rev-vdW-DF2 gives the surface reaction CH3CH2I_ads → CH2CH2I_ads + H_ads on Ir(111) with 11.6 × 10¹⁴ cm⁻² of preadsorbed F (A = 1.03 nm²) a breaking C-H bond distance at the TS of 1.57 Å, a TS imaginary mode frequency with a frozen slab (absolute value) of 767 cm^-1, a net adsorbate charge at the transition state from Bader analysis of 0.82 e and a ZPE difference between transition state and initial state of -0.14 eV.

rev-vdW-DF2 gives the CH3CH(CH3)OH* → CH3C(CH3)OH* + H* step on rhodium(111) carrying 2.5 preadsorbed N,N'-dimethylacetamidinate (Me-amd) ligands per nm² (1.57 nm² cell, Me-amd: N,N'-dimethylacetamidinate) a breaking C-H bond distance at the TS of 1.59 Å, a TS imaginary mode frequency with a frozen slab (absolute value) of 882 cm^-1, a net adsorbate charge at the transition state from Bader analysis of -0.09 e and a ZPE difference between transition state and initial state of -0.18 eV.

rev-vdW-DF2 gives the reaction Ru(CH2CHCHCH2)(PhEt)* → Ru(cyclo[C(CH2CH2)CHCHCHCHCH])(CH2CHCHCH2)* + H* on Ru(10-15) precovered with 5.9 O per nm² (1.69 nm² cell, PhEt: ethylbenzene) (remark: the layer rearranges into a higher form than its reference, and a lower one may exist; the search may have missed a lower arrangement of the layer) a breaking C-H bond distance at the TS of 1.57 Å, a TS imaginary mode frequency with a frozen slab (absolute value) of 905 cm^-1, a net adsorbate charge at the transition state from Bader analysis of -0.12 e and a ZPE difference between transition state and initial state of -0.08 eV.

rev-vdW-DF2 predicts that the reaction CH2C(C)CC* → CHC(C)CC* + H* on Al/Ru-terminated RuAl(110) has a breaking C-H bond distance at the TS of 1.67 Å, a TS imaginary mode frequency with a frozen slab (absolute value) of 878 cm^-1, a net adsorbate charge at the transition state from Bader analysis of -2.15 e and a ZPE difference between transition state and initial state of -0.18 eV.

rev-vdW-DF2 gives the reaction Mo(PhMe)2* → Mo(cyclo[C(CH2)CHCHCHCHCH])(PhMe)* + H* on Mo(110) precovered with 1.1 PhMe per nm² (1.75 nm² cell) (remark: the barrier may be far too high, as the path may not begin at the reactant's lowest pose) a breaking C-H bond distance at the TS of 1.45 Å, a TS imaginary mode frequency with a frozen slab (absolute value) of 905 cm^-1, a net adsorbate charge at the transition state from Bader analysis of -0.93 e and a ZPE difference between transition state and initial state of -0.14 eV.